FeGa2Al6 (P-62m) by r2SCAN -> average Fe Bader charge -3.97 e, average Ga Bader charge -1.81 e, average Al Bader charge 1.26 e
clinopyroxene SrCoGe₂O₆ by r2SCAN+U -> magnetic moment per atom 0.00 μB per atom
Cu(O₂)F (C222₁, no. 20) by r2SCAN+rVV10 -> CIE L* 79, CIELAB a* 0.00, CIE b* -4, C* value in CIELAB color space 4
magnesium selenide (MgSe₂) (P6₃/mmc, no. 194) by r2SCAN+rVV10 -> formation enthalpy -0.87 eV/atom
Co₃O₅F (P2/m, no. 10) by HSE06 -> calculated min. direct gap 0.58 eV
Sr-Mg-In compound Sr₅MgIn₄ (P4/mmm, no. 123) by r2SCAN -> real permittivity ε′ at 633 nm -6.9, imaginary part of the dielectric function at 633 nm 12
CH₃Br (Cmc2₁, no. 36) by r2SCAN+rVV10 -> calculated min. direct gap 5.06 eV
Zr-Co-Zn compound ZrCo₈Zn₃ (P3m1, no. 156) by r2SCAN -> volume 12.6 A^3/atom
Ce₂I₃Cl₂ (C2/m, no. 12) by r2SCAN+U -> Ce–Cl nearest-neighbor distance 2.91 Å, Ce–I nearest-neighbor distance 3.30 Å
strontium aluminum silicide (Sr₃Al₂Si₄) (C2/m, no. 12) by r2SCAN -> ε″ (interband, 0.5 eV) 10, ε″ (interband, 0.75 eV) 7.7, ε″ (interband, 1 eV) 6.5, ε″ (interband, 1.25 eV) 10, ε″ (interband, 1.5 eV) 15, ε″ (interband, 2 eV) 17
Y5GaSe4 (I4/m) by r2SCAN -> ε″ (interband, 3 eV) 6.4, ε″ (interband, 5 eV) 5.8
Ba2AuGa (R3m) by r2SCAN+rVV10 -> ε″ (interband, 0.5 eV) 32, ε″ (interband, 0.75 eV) 36, ε″ (interband, 1 eV) 34, ε″ (interband, 1.25 eV) 27, ε″ (interband, 1.5 eV) 18, ε″ (interband, 2 eV) 9.1
YbBO2(OH) (P21/c) by r2SCAN -> solar-weighted absorptance of an optically thick sample 87 %, daylight transmission at 10 nm thickness 82 %, hyperbolic bandwidth 0.00 eV, mean interband ε″ (800–2500 nm) 0.95
cadmium titanium oxide (Cd₂Ti₃O₈) (C2/m, no. 12) by r2SCAN -> energy offset between the first and second valence bands 0.01 eV
Cr-Ru-Zn compound CrRuZn (I4mm, no. 107) by r2SCAN -> ε″ (interband, 0.5 eV) 31, ε″ (interband, 0.75 eV) 54, ε″ (interband, 1 eV) 28, ε″ (interband, 1.25 eV) 28, ε″ (interband, 1.5 eV) 29, ε″ (interband, 2 eV) 34
La3Mg7Ga4 (C2/m) by r2SCAN -> reflectivity (450 nm) 59 %, reflectivity (550 nm) 57 %, reflectivity (633 nm) 58 %, reflectivity (650 nm) 59 %